NiHg2O (R3m) | DFT-r2SCAN | density: 11.59 g/cm³ | cohesive energy: 2.46 eV/atom | states at Fermi level: 0.14 per eV per atom
Pm3BiO6 (Ia-3) | DFT-r2SCAN | density: 7.30 g/cm³ | energy above competing phases: 40 meV/atom